Computed values

Task: estimate the BEEF-vdW, on RPBE's structures result for the TaNi₂Pd(001) surface (P2₁/m, No. 11) (slab: large).
Answer: adsorption energy of C by BEEF-vdW 3.24 eV, adsorption energy of O by BEEF-vdW -0.93 eV and adsorption energy of C less that of O by BEEF-vdW 4.17 eV

Q: What does BEEF-vdW, on RPBE's structures give for the (0001) surface of Ni2InGa (P63/mmc)?
A: The adsorption energy of C by BEEF-vdW is 2.12 eV, the adsorption energy of CH3 by BEEF-vdW is 0.57 eV and the adsorption energy of C less that of CH3 by BEEF-vdW is 1.54 eV.

Q: What does BEEF-vdW, on RPBE's structures give for the Sc₂CoGe₆(001) surface (Cmce, No. 64)?
A: The adsorption energy of C by BEEF-vdW is 3.81 eV, the adsorption energy of CH3 by BEEF-vdW is 0.38 eV and the adsorption energy of C less that of CH3 by BEEF-vdW is 3.44 eV.